DFT results

Crystal	Symmetry	Functional	Result
AgInTeSe	I212121	r2SCAN+D3(BJ)	ΔH$_f$ -0.41 eV atom⁻¹
In$_2$AlAs$_3$	#8	optPBE-vdW	mean atomic volume 23.6 A^3/atom